First-principles data

YGe3 in Cmcm / DFT-r2SCAN / shear modulus 58 GPa / E 140 GPa